According to LDA, PdNiSi2 in No. 99 has a cell volume per atom of 12.5 Å3/atom.
At the PET-MAD-S 1.6 (machine-learned potential) level, YPd3Ge in No. 99 shows a cell volume per atom of 18.5 Å3/atom.